First-principles data

Q: What does r2SCAN give for intermetallic CoNi3Pd2 in P2/m, no. 10 (remark: without LO-TO splitting)?
A: The highest optical phonon frequency at Γ is 271 cm^-1.

Task: estimate the HSE06 result for Zr2InN MAX phase (-0.75% uniaxial deformation along [0001]).
Answer: lowest optical-branch frequency at the BZ center (negative for an imaginary mode) 67.89 cm^-1

Q: What does r2SCAN0 give for ordered Zn0.75Cd0.25S0.25Se0.5Te0.25 in P1, no. 1 (-0.8% uniaxial deformation along [001])?
A: The calculated lowest direct bandgap is 2.944 eV.

Q: What does PET-OMAD-S (machine-learned potential) give for Ca3Mg2Cu2As4 (calcium magnesium copper arsenide) in P-3m1, no. 164?
A: The lowest optical-branch frequency at the BZ center (negative for an imaginary mode) is 61.11 cm^-1.